## Ca₂Au₂Pb (space group P4/mbm), In dopant on a Pb site, site fraction 1/6
PBE results
mean density of states in a window of roughly ±0.4 eV centred on E_F: 0.423 states/eV per atom

## rocksalt zirconium nitride, neutral Zr vacancy, supercell size: 32 atoms
r²SCAN results
mean density of states in a window of roughly ±0.4 eV centred on E_F: 0.310 states/eV per atom

## L11 PtCu, neutral Pt vacancy, supercell size: 32 atoms
WC results
mean density of states in a window of roughly ±0.4 eV centred on E_F: 0.540 states/eV per atom

## SnGeSi (space group Pmm2)
r²SCAN results
mean density of states in a window of roughly ±0.4 eV centred on E_F: 0.071 states/eV per atom

## BaTaO₃ (space group Pm3̄m)
PBEsol results
mean density of states in a window of roughly ±0.4 eV centred on E_F: 0.232 states/eV per atom
Voigt–Reuss–Hill shear modulus: 97.52 GPa
modulus of elasticity (Hill average): 251.0 GPa
c11: 378.7 GPa
c12: 105.1 GPa
c44: 77.54 GPa

## Li₄CaMgSi₂ (space group R3m), neutral Ca antisite on the Li site (next to 3 Li and 3 Si), supercell size: 32 atoms
PBEsol results
mean density of states in a window of roughly ±0.4 eV centred on E_F: 0.197 states/eV per atom

## diamond-cubic Ge (space group Fd-3m), P substituting for Ge, 1 in 32
LDA results
mean density of states in a window of roughly ±0.4 eV centred on E_F: 0.197 states/eV per atom

## Pt3Ga7 (space group Im-3m), neutral Pt vacancy, 40-atom cell
PBEsol results
mean density of states in a window of roughly ±0.4 eV centred on E_F: 0.230 states/eV per atom